Computed values

SnTiS2Te2 (space group C2, monoclinic)
functional: DFT-HSE06
calculated band gap: 1.8 eV

Zr2GeTiO8 (space group I-4, tetragonal)
functional: DFT-r2SCAN
density: 5.617 g/cm³
mean distance to the nearest neighbour: 1.865 Å
lattice constant a: 4.920 Å
lattice constant c: 10.52 Å
mean distance from the Ti site to its 4 nearest neighbours: 1.850 Å

Ga2ZnRu2Mg (space group P-3m1, trigonal)
functional: DFT-HSE06
density of states within about 0.2 eV of the Fermi level: 0.336 states/eV per atom
shear modulus (Hill average): 44.60 GPa
Young's modulus (Hill average): 121.6 GPa
elastic constant C11: 280.5 GPa
elastic constant C12: 122.8 GPa
elastic constant C13: 70.57 GPa

Mg3ZnGe4As8 (space group P1)
functional: DFT-HSE06
calculated band gap: 1.3 eV

Pb4SSe2Te (space group Cmmm, orthorhombic)
functional: r2SCAN+SOC
calculated band gap: 0.0 eV

SiP (space group P-3m1, trigonal), biaxial ε∥ = +0.5%, (0001) plane
functional: r2SCAN+D3(BJ)
lattice constant a: 3.538 Å
lattice constant c: 7.576 Å
density: 2.389 g/cm³
mean distance to the nearest neighbour: 2.262 Å
shortest distance from P to its first shell of neighbours: 2.262 Å
longest distance from P to its first shell of neighbours: 2.262 Å
lab value: unstrained SiP (Cmc21): density = 2.4 g/cm³ (powder)

BiBa2KO (space group P4/mmm, tetragonal)
functional: MACE-MPA-0 (machine-learned potential)
elastic constant C44: 20.00 GPa
Poisson's ratio (Hill average): 0.265
longitudinal speed of sound in a polycrystal: 3.457 km/s
transverse speed of sound in a polycrystal: 1.955 km/s
elastic Debye temperature: 202.9 K

CoNiCuAl2 (space group P3m1)
functional: AM05
density of states within about 0.2 eV of the Fermi level: 0.569 states/eV per atom

A15 Mo3Ge (space group Pm-3n)
functional: PET-OMAD-S (machine-learned potential)
shear modulus (Hill average): 121.6 GPa
Young's modulus (Hill average): 310.9 GPa
elastic constant C11: 451.5 GPa
elastic constant C12: 124.6 GPa
elastic constant C44: 99.62 GPa
Poisson's ratio (Hill average): 0.278

Mo4HfTa (space group P-3m1, trigonal)
functional: DFT-PBEsol
resistivity times mean free path, ρλ (in the basal plane): 7.624 10⁻¹⁶ Ω m²
resistivity times mean free path, ρλ (along c): 7.460 10⁻¹⁶ Ω m²
Poisson's ratio (Hill average): 0.339
longitudinal speed of sound in a polycrystal: 5.157 km/s
transverse speed of sound in a polycrystal: 2.548 km/s
elastic Debye temperature: 335.5 K

PdPt7 (space group Fm-3m, cubic)
functional: PET-OMat-S (machine-learned potential)
lowest optical phonon at the zone centre (negative if imaginary): 82.40 cm⁻¹

Se2I2BrCl (space group P1, triclinic)
functional: LAK
calculated band gap: 1.2 eV